DFT results

NbCoSi (niobium cobalt silicide) (space group P4/nmm, no. 129) by MACE-MPA-0 (machine-learned potential) => lowest optical phonon at the zone centre (negative if imaginary) 117.5 cm⁻¹
ZrVS4 (zirconium vanadium sulfide) (space group Cm, no. 8), on the lattice of ZrMoS4 by r2SCAN+D3(BJ) => lowest optical phonon at the zone centre (negative if imaginary) 95.48 cm⁻¹